Calculated properties

| Compound | Space group | Method | Lowest optical phonon at the zone centre (negative if imaginary) [cm⁻¹] | Mean electronic relative permittivity | Long-wavelength refractive index (mean over directions) | observed |
|---|---|---|---|---|---|---|
| silica (SiO<sub>2</sub>) | Ibam | r2SCAN | -45.40 | 2.343 | 1.531 | SiO2 (amorphous): refractive index = 1.458 (fibre core); SiO2 (phase not stated): electronic permittivity = 2.37 |